DFT results

With DFT (r2SCAN), we obtain for alpha-aluminium hydride an energy offset between the first and second valence bands of 0.20 eV.

With r²SCAN+rVV10, we obtain for C19H12INO in P21, no. 4 an energy offset between the first and second valence bands of 0.00 eV.

With r²SCAN+rVV10, we obtain for copper(I) azide in I41/amd, no. 141 an energy offset between the first and second valence bands of 0.00 eV.

With r²SCAN+rVV10, we obtain for Br1 Sb2 Se1 in R-3m, no. 166 an energy offset between the first and second valence bands of 0.00 eV.

Calculations on Cr2 La1 O8 Rb1 in P4/nnc, no. 126 with DFT (r2SCAN) yield an energy offset between the first and second valence bands of 0.00 eV.

Calculations on Ba1 Er1 N4 Re1 in P21/m, no. 11 with DFT (r2SCAN) yield an energy offset between the first and second valence bands of 0.22 eV.

Calculations on Fr2BrCl7 in I4/mmm with r²SCAN+rVV10 yield an energy offset between the first and second valence bands of 0.09 eV.

With r²SCAN+rVV10, we obtain for Cl6 K2 Sb1 Tl1 in R3, no. 146 an energy offset between the first and second valence bands of 1.45 eV.

With r²SCAN+rVV10, we obtain for Br1 Cl1 O1 Sr2 in C2/m, no. 12 an energy offset between the first and second valence bands of 0.01 eV.

With DFT (r2SCAN), we obtain for Cs2 F12 Na1 Rh3 in R-3m, no. 166 an energy offset between the first and second valence bands of 0.00 eV.

Calculations on 2,5-dithiobiurea in C2/c, no. 15 with r²SCAN+rVV10 yield an energy offset between the first and second valence bands of 0.00 eV.

Calculations on In2 O7 Rb2 Sc2 in P-31m, no. 162 with DFT (r2SCAN) yield an energy offset between the first and second valence bands of 0.00 eV.

With r²SCAN+rVV10, we obtain for C10H16ClN2S4Sb in P-1, no. 2 an energy offset between the first and second valence bands of 0.00 eV.

With r²SCAN+rVV10, we obtain for K1 Se3 Tl1 in Cmc21, no. 36 an energy offset between the first and second valence bands of 0.00 eV.

Calculations on C12H8Ag2FeN8 in C2/c, no. 15 with r²SCAN+rVV10 yield an energy offset between the first and second valence bands of 0.00 eV.

With DFT (r2SCAN), we obtain for InZr3F15 in R-3c an energy offset between the first and second valence bands of 0.00 eV.

With r²SCAN+rVV10, we obtain for CsEr5S8 in C2/m an energy offset between the first and second valence bands of 0.00 eV.

Calculations on LiPr2AgO2Se2 in P-4m2 with DFT (r2SCAN) yield an energy offset between the first and second valence bands of 0.00 eV.

With r²SCAN+rVV10, we obtain for At6 Li1 Rb2 Y1 in Fm-3m, no. 225 an energy offset between the first and second valence bands of 0.00 eV.

Calculations on Hg2IBr in I4mm with r²SCAN+rVV10 yield an energy offset between the first and second valence bands of 0.51 eV.

With DFT (r2SCAN), we obtain for RbKH2Cl4 in I422 an energy offset between the first and second valence bands of 0.00 eV.

With DFT (r2SCAN), we obtain for Nd1 O8 Rb1 W2 in C2/c, no. 15 an energy offset between the first and second valence bands of 0.00 eV.

Calculations on SrCuN in Pnma with DFT (r2SCAN) yield an energy offset between the first and second valence bands of 0.04 eV.

Calculations on C11H9Cl2NO5 in P-1, no. 2 with r²SCAN+rVV10 yield an energy offset between the first and second valence bands of 0.02 eV.